DFT (PBE) run on LiCoF4 in P21/c, -2% uniaxial strain along [100] (remark: not the ground state) finished: maximum first-shell bond length around fluorine = 2.020 Å, average Poisson strain = 0.546 %
mBJ run on Li2TaNbO6 in R-3, +2% biaxial strain in the (0001) plane, other dimensions held finished: hole effective mass m_h* harmonically averaged over directions = 2.801 m_0
PET-MAD-S 1.6+D3(BJ) (machine-learned potential) run on trigonal YSc2N3 in P-3m1, trigonal finished: lowest zone-center optical phonon frequency (negative if imaginary) = 152.5 cm^-1
DFT (PBE) run on orthorhombic W2CoPtP2 in Pmn2_1, orthorhombic, (001)-plane biaxial strain: -1.5% finished: DOS near E_F (about ±0.4 eV) = 0.627 states/eV per atom, strain energy = 7.677 meV/atom, mean in-plane normal stress in the tension-positive convention = -5.939 GPa
DFT (PBE) run on tetragonal PbSnSeTe in P4/mmm, tetragonal, (001)-plane biaxial strain: +1.5% finished: out-of-plane strain ε_⊥ for the (001) orientation = -0.220 %
MS2 run on TaAsBr, isolated sheet finished: DOS near E_F (about ±0.2 eV) = 1.020 states/eV per atom
rev-vdW-DF2 run on WSnTe4 in P3m1 finished: volume = 28.5 Å3/atom
SevenNet-l3i5 (machine-learned potential) run on Pb2TiTaO6 in P4/mmm (remark: without LO-TO splitting) finished: maximum zone-center phonon frequency (no LO-TO splitting) = 605 cm^-1
PET-OMAD-S (machine-learned potential) run on trigonal ScAlN2 in P3m1, trigonal finished: formation energy from the elements = -1.55 eV per atom
DFT (PBE) run on Cu2InGaO4 in P-3m1 (remark: doubtful) finished: hole effective mass m_h* harmonically averaged over directions = 2.897 m_0
DFT (LDA) run on Li2ScBiS4 in C2/m finished: hole effective mass m_h* harmonically averaged over directions = 0.658 m_0
GW (G0W0 from PBE) run on Sc2GaAlO6 in P-6m2, -3.6% biaxial strain in the (0001) plane, other dimensions held finished: calculated VBM–CBM gap = 5.74 eV
DFT (PBEsol) run on pyrite-type RuS2 finished: lowest zone-center optical phonon frequency (negative if imaginary) = 178.7 cm^-1
hybrid DFT (HSE06) run on layered α-LiAlO2, (0001)-plane biaxial strain: -1.2% finished: calculated VBM–CBM gap = 8.67 eV
DFT (r2SCAN) run on orthorhombic BaSr2V3O9 in C222_1, orthorhombic finished: total magnetic moment per atom = 0.20 μ_B/atom
DFT (PBEsol) run on rhombohedral BiTaC2 in R3m, rhombohedral finished: CBM effective mass = 0.58 m_0